Calculated properties

crystal, symmetry, system, method, result
antifluorite Li2S, Fm-3m, -, PET-OMAD-S (machine-learned potential), arithmetic mean of the Voigt and Reuss shear moduli 31.25 GPa; Young's modulus (Voigt–Reuss–Hill average) 73.42 GPa; c11 78.80 GPa; c12 17.05 GPa; c44 31.50 GPa; highest zone-center phonon frequency of the computed cell 496.3 1/cm
HfN₂Zr, P6̄m2, -, MACE-MPA-0 (machine-learned potential), arithmetic mean of the Voigt and Reuss shear moduli 150.2 GPa; Young's modulus (Voigt–Reuss–Hill average) 375.1 GPa; c11 462.8 GPa; c12 138.9 GPa; c13 131.9 GPa; c33 507.3 GPa
wurtzite beryllium telluride, -, -, DFT-PBEsol, arithmetic mean of the Voigt and Reuss shear moduli 40.47 GPa; Young's modulus (Voigt–Reuss–Hill average) 99.16 GPa; c11 119.0 GPa; c12 35.62 GPa; c13 23.35 GPa
InAlN2, R-3m, -, DFT-PBEsol, arithmetic mean of the Voigt and Reuss shear moduli 134.7 GPa; Young's modulus (Voigt–Reuss–Hill average) 334.1 GPa; c11 410.9 GPa; c12 133.5 GPa; c13 93.57 GPa
Se₂Sn₃Te, P3̄m1, -, DFT-PBEsol, arithmetic mean of the Voigt and Reuss shear moduli 30.62 GPa; Young's modulus (Voigt–Reuss–Hill average) 76.96 GPa; c11 92.43 GPa; c12 26.44 GPa; c13 40.57 GPa; c33 74.65 GPa
SnGeO4, I41md, -, DFT-PBEsol, arithmetic mean of the Voigt and Reuss shear moduli 94.72 GPa; Young's modulus (Voigt–Reuss–Hill average) 245.4 GPa; highest zone-center phonon frequency of the computed cell 797.4 1/cm; enthalpy of mixing ΔH_mix from the P42/mnm end members SnO₂ and GeO₂ 44.91 meV per atom; Voigt-Reuss-Hill Poisson ratio ν_VRH 0.296; polycrystalline longitudinal elastic wave velocity vl 7.077 km s⁻¹
calcium chloride, Fm3̄m, -, DFT (LDA), arithmetic mean of the Voigt and Reuss shear moduli 17.32 GPa; Young's modulus (Voigt–Reuss–Hill average) 46.61 GPa; c11 107.1 GPa; c12 21.91 GPa; c44 8.50 GPa
TaWNbRu, F-43m, -, MACE-MPA-0 (machine-learned potential), arithmetic mean of the Voigt and Reuss shear moduli 111.7 GPa; Young's modulus (Voigt–Reuss–Hill average) 300.8 GPa; c11 492.4 GPa; c12 244.8 GPa; c44 104.3 GPa; Voigt-Reuss-Hill Poisson ratio ν_VRH 0.347
AlGaN₂, P4/mmm, [110] axis strained uniaxially by +1.5%, DFT-PBEsol, arithmetic mean of the Voigt and Reuss shear moduli 179.0 GPa; Young's modulus (Voigt–Reuss–Hill average) 430.5 GPa; strain energy per atom 1.630 meV per atom; Voigt-Reuss-Hill Poisson ratio ν_VRH 0.203; polycrystalline longitudinal elastic wave velocity vl 9.107 km s⁻¹
AlAsBN, R3m, (0001) in-plane biaxial strain of -2%, DFT-PBEsol, arithmetic mean of the Voigt and Reuss shear moduli 96.86 GPa; Young's modulus (Voigt–Reuss–Hill average) 244.9 GPa; c11 356.0 GPa; c12 97.86 GPa; c13 70.59 GPa; c33 367.0 GPa
antifluorite Li2Se, Fm-3m, -, PET-OMAD-S (machine-learned potential), arithmetic mean of the Voigt and Reuss shear moduli 23.86 GPa; Young's modulus (Voigt–Reuss–Hill average) 57.94 GPa; c11 63.39 GPa; c12 18.98 GPa; c44 25.03 GPa; Voigt-Reuss-Hill Poisson ratio ν_VRH 0.214
KLiTe, P4/nmm, -, DFT-PBEsol, arithmetic mean of the Voigt and Reuss shear moduli 12.68 GPa; Young's modulus (Voigt–Reuss–Hill average) 31.72 GPa; c11 42.48 GPa; c12 8.34 GPa; c13 14.45 GPa; c33 31.72 GPa